{"compound": "NbGeC2", "space_group": "P3m1", "method": "PBEsol", "density [g/cm³]": 6.099, "mean distance to the nearest neighbour [Å]": 2.016, "lattice constant a [Å]": 3.293, "lattice constant c [Å]": 21.98, "mean distance from the Ge site to its 4 nearest neighbours [Å]": 2.003}
{"compound": "Sn2HfSr3S9", "space_group": "Cmmm", "method": "r²SCAN", "density [g/cm³]": 4.320, "mean distance to the nearest neighbour [Å]": 2.631, "lattice constant a [Å]": 7.006, "lattice constant b [Å]": 21.48, "lattice constant c [Å]": 4.942, "mean distance from the Sr site to its first shell of neighbours [Å]": 3.414}
{"compound": "4H-ZnSe", "space_group": "P63mc", "experiment": "ZnSe (F-43m): density 5.26 g/cm³ (theoretical density)", "method": "PBEsol", "density [g/cm³]": 5.338, "mean distance to the nearest neighbour [Å]": 2.442, "lattice constant a [Å]": 3.985, "lattice constant c [Å]": 13.06, "mean distance from the Se site to its 4 nearest neighbours [Å]": 2.443}
{"compound": "diamond-cubic Ge", "space_group": "Fd-3m", "experiment": "density 5.35 g/cm³ (diamond cubic, given as specific gravity), a = 5.62 Å (diamond structure)", "method": "PBEsol", "density [g/cm³]": 5.289, "mean distance to the nearest neighbour [Å]": 2.456, "lattice constant a [Å]": 5.671, "mean distance from the Ge site to its 4 nearest neighbours [Å]": 2.456}